Calculated properties

Within HSE06 hybrid DFT, a Si vacancy with added H near the interface of SiO2 on 4H-SiC(11-20) (2.3 Å into the 4H-SiC from interface 1) (remark: one site in one model; the passivant doesn't stay bonded at the defect; the defect moves or rebonds away from this site; its rebonding leaves an atom further out short of a bond; its depth differs with its charge; this method missed its lab check) is found to have a defect level (+2/+1) above E_V of 4H-SiC of 0.55 eV, a defect level (+1/0) above E_V of 4H-SiC of 1.58 eV and a defect level (0/-1) above E_V of 4H-SiC of 2.33 eV.